Computed values

Q: What does binary-encounter-Bethe (BEB) theory on Hartree-Fock orbitals with an ωB97M-V threshold give for gaseous Y(iPr-fmd) (name: (N,N'-diisopropylformamidinato)yttrium) (remark: not checked against measurements; Hartree-Fock's electronic state may differ from DFT's)?
A: The total electron-impact ionization cross section at 50 eV is 26.5 Å², the total electron-impact ionization cross section at 70 eV is 27.3 Å², the total electron-impact ionization cross section at 100 eV is 26.1 Å², the total electron-impact ionization cross section at 200 eV is 20.4 Å², the total electron-impact ionization cross section at 500 eV is 11.8 Å² and the total electron-impact ionization cross section at 1000 eV is 7.15 Å².

Q: What does rev-vdW-DF2 give for the reaction Pt(MeCp)(CH3)3* → Pt(MeCp)(CH2)(CH3)2* + H* on Si-terminated PtSi(011) (axes b < a < c)?
A: The C-H distance in the transition state (breaking bond) is 1.52 Å, the magnitude of the transition state's imaginary frequency (rigid slab) is 1334 cm-1, the net Bader charge on the adsorbate in the transition state is -0.36 e and the zero-point correction to the forward barrier is -0.16 eV.

Q: What does RPBE give for a cluster of 5 Rh atoms on the clean β-Mo₂N(001) surface (lowest-lying isomer found, unreacted with the support) (remark: the same calculation in r2SCAN+rVV10 missed its lab check)?
A: The binding energy per atom against isolated adatoms (positive if bound) is -0.03 eV, the energy to detach one atom as an isolated adatom is 0.23 eV, the energy per atom relative to the bulk metal is 0.42 eV and the binding energy per atom against free atoms (positive if bound) is 4.57 eV.

Q: What does r2SCAN on r2SCAN+rVV10 geometries give for a C atom (in C2H7HfO3Zn; bonded to 3 H and C) of the adsorbed product of the step Hf-O-H* + ZnEt2 → Hf-O-ZnEt* + C2H6 (earlier: HfCl4 binds at O-H and loses Cl as HCl, then H2O replaces the grafted group's Cl with OH, releasing HCl (three times)) on silanol-terminated SiO₂ (α-cristobalite, (101) face) with 4.9 single ≡Si–OH sites per nm² (surface coverage 0.61 nm⁻²) (remark: the product may have lower forms)?
A: The Bader charge of C (ground state) is -0.02 e, the Bader charge of C (with the core hole, counting its charge) is -1.12 e and the adsorbate's gain of Bader electrons with the core hole (which overstates the charge transfer) is 0.06.

Task: estimate the DFT (LDA) result for layered hexagonal (held flat) Al0.83Sc0.17N with Ga on 50% of the cation sites (stress-free, one quasi-random Ga24Al16Sc8N48 cell) (remark: not checked against measurements).
Answer: energy relative to the wurtzite phase 258.6 meV per formula unit

Task: estimate the HSE06//r2SCAN+rVV10 result for Si(100)-(2×1) with one OH and one H on each dimer, all OH on the same side of the dimer row, after replacing 0.8 OH per nm² by F (cell area 1.18 nm²) (remark: r2SCAN+rVV10 missed its lab check on level shifts).
Answer: highest occupied level of the slab's upper half (relative to vacuum) -5.43 eV and lowest unoccupied level of the slab's upper half (relative to vacuum) -3.66 eV

Task: estimate the r2SCAN with semicore states result for a Zn atom (bonded to 4 O at 1.92 to 2.06 Å) in amorphous In-Ga-Zn-O (In:Ga:Zn = 1:1:2) (pristine, quenched model 3) (remark: such values missed their lab check; a learned potential made the glass).
Answer: quadrupole coupling C_Q of ⁶⁷Zn 30.1 MHz

Task: estimate the optB88-vdW on rev-vdW-DF2 geometries result for an ordered monolayer of the phosphonic acid C12H27O3P (R-PO(OH)2 → RPO3* + H2, R = dodecyl) on bare Mo(110) (remark: not checked against measurements; a small difference, which magnifies errors).
Answer: reaction energy per added molecule (on going from 3.58 to 4.09 per nm², negative if favourable) -4.0 eV and reaction energy per added molecule (on going from 4.09 to 4.77 per nm², negative if favourable) -4.6 eV